Calculated properties

| Formula | Symmetry | Method | Volume [Å³/atom] |
|---|---|---|---|
| CaV2O6 | C2/m | GAM | 15 |
| ordered PbSe₀.₂₅Te₀.₇₅ | Pmmm | MACE-MPA-0 (machine-learned potential) | 34 |